[HSE06] Mg2 O3 Zn1 in P-3m1: net magnetic moment μ = 0.00 Bohr magnetons per atom
[r²SCAN] Ba1 Mn1 O6 Te1 in P312: highest longitudinal piezoelectric charge constant = 3.6 pC/N, e_33,max = 0.33 C/m2, maximum e31,f = 0.51 C/m2, d_h = 0.0 pC/N, max. piezoelectric shear coefficient d_shear = 8.2 pC/N
[r²SCAN] B2 Cu2 S1 Se3 in C2: volumetric mass density = 5.37 g/cc, E_hull (compound itself excluded from the hull) = 43 meV per atom, cohesive energy E_c = 4.08 eV/atom
[r2SCAN+rVV10] Cu4 Ge1 La1 P2 in P4/nmm: volumetric mass density = 7.03 g/cc, E_hull (compound itself excluded from the hull) = 50 meV per atom, cohesive energy E_c = 4.47 eV/atom, density of states at the Fermi energy = 0.27 per eV per atom
[HSE06] Mg1 N2 Zr1 in R-3m: a-axis lattice thermal conductivity at room temperature (BTE, HSE06) = 19.39 W/(m K), HSE06 phonon thermal conductivity in the b direction at room temperature from Boltzmann transport theory = 19.39 W/(m K), HSE06 κ_ph(300 K) along the crystallographic c axis from the Peierls–Boltzmann equation = 10.94 W/(m K), mean free path above which phonons carry half of the heat at room temperature (Boltzmann transport, HSE06) = 35.4 nm, isotopically pure mean κ_L at room temperature (HSE06, BTE) = 17.15 W/(m K), Γ_4ph/Γ_total of heat-carrying modes (300 K, BTE, HSE06) = 5.9 %
[r²SCAN] zircon-type LuVO4 in I41/amd, (100) surface: E_surf = 0.68 J m⁻²
[r²SCAN] La1 Mn1 Nb1 O6 Sr1 in Pc: incompressibility = 147 GPa
[r²SCAN] wurtzite-stannite Cu2ZnGeS4 in Pmn21: high-frequency dielectric constant ε_∞ = 7.74, frequency of the lowest Γ-point optical mode = 63 cm-1, highest Γ-point phonon frequency including LO–TO splitting = 395 cm-1, mean infrared-active phonon frequency = 204 cm-1 [experiment: Cu2ZnGeS4 (phase not stated): electronic permittivity 6.3 (Sellmeier extrapolation to infinite wavelength, spectroscopic ellipsometry)]
[phonons at Γ and the response to a field (r2SCAN)] Hg1 Rb2 Sn1 Te4 in I-42m: low-frequency dielectric constant used as input to AMSET = 11.3, effective PO phonon energy ħω_PO = 14 meV
[r2SCAN, for one domain at 0 K] wurtzite-stannite copper cadmium germanium sulfide in Pmn21: magnitude of the longitudinal piezoelectric coefficient d_33 along c = 3.4 pC/N
[r²SCAN] stannite-type copper zinc silicon sulfide: high-frequency dielectric constant ε_∞ = 6.76, frequency of the lowest Γ-point optical mode = 85 cm-1, highest Γ-point phonon frequency including LO–TO splitting = 531 cm-1, mean infrared-active phonon frequency = 186 cm-1
[phonons alone in r2SCAN, at 300 K] Mo5 Ta7 in P4/mmm: electron mean free path λ at room temperature (r2SCAN) = 7.7 nm